a-In2O3, In atom (neighbours O at 2.08, 2.10, 2.16 and 2.20 Å; H at 1.88 Å; nearest metal In at 3.23 Å; 1.88 Å from the defect) at an O vacancy holding one H (charge +1; as H on metal; the missing O was bonded to 3 In; nearest metals In at 2.1 Å, In at 2.2 Å, In at 2.3 Å, In at 3.1 Å and In at 3.2 Å) / LAK on r2SCAN geometries (remark: such values missed their lab check, which had only other elements; a learned potential made the glass) / quadrupole coupling constant C_Q of ¹¹⁵In: 262 MHz / η (EFG): 0.32
amorphous indium gallium oxide with an atomic In:Ga ratio of 2:1, In atom (bonded to 5 O and 1 H; to 6 O without the defect; 2.18 Å from the defect) at an O vacancy holding one H (charge +1; as H on metal; the missing O was bonded to 3 In and 1 Ga; nearest metals In at 2.2 Å, In at 2.2 Å, In at 2.2 Å, Ga at 2.3 Å and Ga at 4.0 Å) / LAK on r2SCAN geometries (remark: such values missed their lab check, which had only other elements; a learned potential made the glass) / quadrupole coupling constant C_Q of ¹¹⁵In: -341 MHz
amorphous In-Ga-Zn-O (In:Ga:Zn = 4:1:1), In atom (bonded to 6 O; 2.68 Å from the defect) at interstitial H (charge +1; as a hydroxyl; nearest metals In at 2.5 Å, In at 2.6 Å, In at 2.6 Å, In at 2.7 Å and Ga at 2.8 Å) / LAK on r2SCAN geometries (remark: such values missed their lab check, which had only other elements; a learned potential made the glass) / quadrupole coupling constant C_Q of ¹¹⁵In: -106 MHz
amorphous indium zinc oxide with an atomic In:Zn ratio of 2:1, In atom (bonded to 5 O; to 6 O without the defect; 2.47 Å from the defect) at interstitial H (charge -1; as a hydroxyl; nearest metals In at 2.4 Å, In at 2.5 Å, In at 2.6 Å, Zn at 2.6 Å and In at 2.9 Å) / LAK on r2SCAN geometries (remark: such values missed their lab check, which had only other elements; a learned potential made the glass; the structure isn't a minimum in HSE06; it may ionize in a larger cell; metals trap two of the electrons, and in HSE06 such forms are almost never as stable as charge +1; includes a lasting rearrangement of the glass) / quadrupole coupling constant C_Q of ¹¹⁵In: 211 MHz
amorphous indium gallium oxide with an atomic In:Ga ratio of 3:1, In atom (bonded to 6 O; to 7 O without the defect; 3.25 Å from the defect) at an O vacancy with one H 3.7 Å away (charge -1; as H on metal; the missing O was bonded to 2 In and 1 Ga; the metals nearest to the vacant site are In at 2.0 Å, In at 2.0 Å, In at 3.4 Å, In at 3.4 Å and In at 3.5 Å) / HSE06 on r2SCAN geometries (remark: such values missed their lab check, which had only other elements; a learned potential made the glass; metals trap two of the electrons, and in HSE06 such forms are almost never as stable as charge +1) / quadrupole coupling constant C_Q of ¹¹⁵In: 166 MHz
amorphous In-Ga-Zn-O (In:Ga:Zn = 1:1:2), In atom (bonded to 6 O at 2.07 to 2.39 Å), sample 7, generated by quenching, no defect introduced / LAK on r2SCAN geometries (remark: such values missed their lab check, which had only other elements; a learned potential made the glass) / quadrupole coupling constant C_Q of ¹¹⁵In: -276 MHz
amorphous In-Ga-Zn oxide (In:Ga:Zn = 3:1:1), In atom (bonded to 6 O at 2.08 to 2.31 Å), defect-free, quenched sample 8 / LAK on r2SCAN geometries (remark: such values missed their lab check, which had only other elements; a learned potential made the glass) / quadrupole coupling constant C_Q of ¹¹⁵In: -195 MHz
amorphous In-Ga-Zn-O (In:Ga:Zn = 3:1:2), In atom (bonded to 6 O; 2.96 Å from the defect) at interstitial H (charge -1; as a hydroxyl; nearest metals Ga at 2.3 Å, Zn at 2.6 Å, In at 2.7 Å, Ga at 2.8 Å and In at 2.8 Å) / DFT (r2SCAN) (remark: such values missed their lab check, which had only other elements; a learned potential made the glass; it may ionize in a larger cell; metals trap two of the electrons, and in HSE06 such forms are almost never as stable as charge +1) / quadrupole coupling constant C_Q of ¹¹⁵In: -122 MHz / η (EFG): 0.70
amorphous phase of InGaZnO4 (3 K/ps quench), In atom (bonded to 4 O and 1 H; to 4 O without the defect; 1.85 Å from the defect) at an O vacancy with one H 2.4 Å away (charge -1; as H on metal; the missing O was bonded to 2 Ga and 1 Zn; the metals nearest to the vacant site are Zn at 1.4 Å, Ga at 1.4 Å, Ga at 2.0 Å, Zn at 3.4 Å and Zn at 3.7 Å) / HSE06 on r2SCAN geometries (remark: such values missed their lab check, which had only other elements; a learned potential made the glass; it may ionize in a larger cell; metals trap two of the electrons, and in HSE06 such forms are almost never as stable as charge +1) / quadrupole coupling constant C_Q of ¹¹⁵In: 321 MHz
amorphous indium gallium oxide with an atomic In:Ga ratio of 1:2, In atom (bonded to 6 O; 3.95 Å from the defect) at an O vacancy holding two H (charge 0; as two H on metals; the missing O was bonded to 3 Ga; nearest metals Ga at 1.9 Å, Ga at 2.3 Å, Ga at 2.4 Å, Ga at 2.9 Å and Ga at 3.0 Å) / DFT (r2SCAN) (remark: such values missed their lab check, which had only other elements; a learned potential made the glass) / quadrupole coupling constant C_Q of ¹¹⁵In: 156 MHz / η (EFG): 0.28
amorphous In-Ga-Zn-O (In:Ga:Zn = 3:2:1), In atom (bonded to 6 O; 3.02 Å from the defect) at interstitial H (charge -1; as a hydroxyl; nearest metals Ga at 2.3 Å, In at 2.5 Å, Ga at 2.5 Å, In at 2.6 Å and In at 2.9 Å) / LAK on r2SCAN geometries (remark: such values missed their lab check, which had only other elements; a learned potential made the glass; metals trap two of the electrons, and in HSE06 such forms are almost never as stable as charge +1; includes a lasting rearrangement of the glass; the sign means little, as η is near 1) / quadrupole coupling constant C_Q of ¹¹⁵In: 109 MHz
amorphous In-Ga-Zn-O (In:Ga:Zn = 2:1:3), In atom (bonded to 7 O; to 6 O without the defect; 3.71 Å from the defect) at an O vacancy holding one H (charge -1; as H on metal; the missing O was bonded to 1 Ga and 3 Zn; nearest metals Ga at 1.8 Å, Zn at 1.9 Å, Zn at 2.5 Å, Zn at 2.9 Å and Zn at 3.3 Å) / LAK on r2SCAN geometries (remark: such values missed their lab check, which had only other elements; a learned potential made the glass; it may ionize in a larger cell; metals trap two of the electrons, and in HSE06 such forms are almost never as stable as charge +1) / quadrupole coupling constant C_Q of ¹¹⁵In: 166 MHz
amorphous indium zinc oxide with an atomic In:Zn ratio of 1:5, In atom (bonded to 6 O; 3.75 Å from the defect) at an O vacancy holding one H (charge -1; as H on metal; the missing O was bonded to 1 In and 3 Zn; nearest metals Zn at 1.7 Å, Zn at 1.9 Å, In at 2.1 Å, Zn at 2.6 Å and Zn at 2.9 Å) / DFT (r2SCAN) (remark: such values missed their lab check, which had only other elements; a learned potential made the glass; it may ionize in a larger cell; metals trap two of the electrons, and in HSE06 such forms are almost never as stable as charge +1) / quadrupole coupling constant C_Q of ¹¹⁵In: -180 MHz / η (EFG): 0.64
amorphous indium zinc oxide with an atomic In:Zn ratio of 5:1, In atom (bonded to 5 O; 2.98 Å from the defect) at an O vacancy holding two H (charge 0; as two H on metals; the missing O was bonded to 2 In and 1 Zn; nearest metals Zn at 1.9 Å, In at 2.2 Å, In at 2.4 Å, Zn at 3.2 Å and In at 3.4 Å) / HSE06 on r2SCAN geometries (remark: such values missed their lab check, which had only other elements; a learned potential made the glass; the structure isn't a minimum in HSE06) / quadrupole coupling constant C_Q of ¹¹⁵In: 280 MHz
amorphous In-Ga-Zn-O (In:Ga:Zn = 1:2:1), In atom (with a share of the trapped electrons; neighbours O at 2.06, 2.15, 2.33 and 2.64 Å; nearest metal Zn at 2.53 Å; 3.44 Å from the defect) at interstitial H (charge -1; as a hydroxyl; nearest metals Zn at 2.3 Å, Zn at 2.4 Å, Ga at 2.6 Å, Zn at 2.8 Å and Ga at 3.1 Å) / DFT (r2SCAN) (remark: such values missed their lab check, which had only other elements; a learned potential made the glass; metals trap two of the electrons, and in HSE06 such forms are almost never as stable as charge +1; the sign means little, as η is near 1) / quadrupole coupling constant C_Q of ¹¹⁵In: -386 MHz / η (EFG): 0.95
amorphous In-Ga-Zn-O (In:Ga:Zn = 5:1:3), In atom (bonded to 6 O; 3.01 Å from the defect) at an O vacancy with one H 2.5 Å away (charge -1; as H on metal; the missing O was bonded to 3 In and 1 Zn; the metals nearest to the vacant site are In at 1.6 Å, In at 1.8 Å, Zn at 2.7 Å, In at 2.7 Å and In at 3.3 Å) / LAK on r2SCAN geometries (remark: such values missed their lab check, which had only other elements; a learned potential made the glass; metals trap two of the electrons, and in HSE06 such forms are almost never as stable as charge +1) / quadrupole coupling constant C_Q of ¹¹⁵In: -242 MHz
amorphous In-Ga-Zn oxide (In:Ga:Zn = 10:1:1), In atom (bonded to 5 O; 3.51 Å from the defect) at an O vacancy holding one H (charge -1; as H on metal; the missing O was bonded to 3 In and 1 Ga; nearest metals In at 1.8 Å, Ga at 1.9 Å, In at 2.4 Å, In at 2.8 Å and In at 3.4 Å) / DFT (r2SCAN) (remark: such values missed their lab check, which had only other elements; a learned potential made the glass; it may ionize in a larger cell; metals trap two of the electrons, and in HSE06 such forms are almost never as stable as charge +1) / quadrupole coupling constant C_Q of ¹¹⁵In: -146 MHz / η (EFG): 0.76
amorphous In-Ga-Zn oxide (In:Ga:Zn = 2:1:2), In atom (bonded to 5 O at 2.08 to 2.25 Å), defect-free, quenched sample 6 / LAK on r2SCAN geometries (remark: such values missed their lab check, which had only other elements; a learned potential made the glass) / quadrupole coupling constant C_Q of ¹¹⁵In: 122 MHz
amorphous In-Ga-Zn-O (In:Ga:Zn = 4:2:3), In atom (bonded to 5 O; 3.97 Å from the defect) at an O vacancy holding one H (charge -1; as H on metal; the missing O was bonded to 1 In, 1 Ga and 2 Zn; nearest metals Ga at 1.7 Å, Zn at 1.9 Å, Zn at 1.9 Å, In at 2.6 Å and Ga at 3.2 Å) / LAK on r2SCAN geometries (remark: such values missed their lab check, which had only other elements; a learned potential made the glass; metals trap two of the electrons, and in HSE06 such forms are almost never as stable as charge +1; the sign means little, as η is near 1) / quadrupole coupling constant C_Q of ¹¹⁵In: -160 MHz
amorphous indium gallium oxide with an atomic In:Ga ratio of 1:1, In atom (bonded to 6 O; 3.10 Å from the defect) at an O vacancy holding two H (charge 0; as two H on metals; the missing O was bonded to 2 In and 1 Ga; nearest metals Ga at 1.7 Å, In at 2.2 Å, In at 2.2 Å, In at 3.6 Å and Ga at 3.7 Å) / DFT (r2SCAN) (remark: such values missed their lab check, which had only other elements; a learned potential made the glass) / quadrupole coupling constant C_Q of ¹¹⁵In: 204 MHz / η (EFG): 0.61
amorphous In-Ga-Zn-O (In:Ga:Zn = 5:1:6), In atom (neighbours O at 2.11, 2.11, 2.12, 2.18 and 2.18 Å; nearest metal Zn at 3.02 Å; 2.19 Å from the defect) at an O vacancy (charge +2; the missing O was bonded to 2 In and 2 Zn; nearest metals Zn at 2.1 Å, In at 2.2 Å, In at 2.3 Å, Zn at 2.4 Å and Zn at 3.2 Å) / DFT (r2SCAN) (remark: such values missed their lab check, which had only other elements; a learned potential made the glass) / quadrupole coupling constant C_Q of ¹¹⁵In: 242 MHz / η (EFG): 0.66
amorphous indium zinc oxide with an atomic In:Zn ratio of 1:2, In atom (bonded to 6 O; 3.60 Å from the defect) at an O vacancy holding one H (charge -1; as H on metal; the missing O was bonded to 4 Zn; nearest metals Zn at 1.6 Å, Zn at 1.6 Å, Zn at 1.8 Å, Zn at 2.1 Å and Zn at 3.3 Å) / LAK on r2SCAN geometries (remark: such values missed their lab check, which had only other elements; a learned potential made the glass; it may ionize in a larger cell; metals trap two of the electrons, and in HSE06 such forms are almost never as stable as charge +1) / quadrupole coupling constant C_Q of ¹¹⁵In: -264 MHz
amorphous In-Ga-Zn-O (In:Ga:Zn = 1:3:2), In atom (bonded to 6 O at 2.05 to 2.45 Å), sample 8, generated by quenching, no defect introduced / r2SCAN with semicore states (remark: such values missed their lab check, which had only other elements; a learned potential made the glass) / quadrupole coupling constant C_Q of ¹¹⁵In: 269 MHz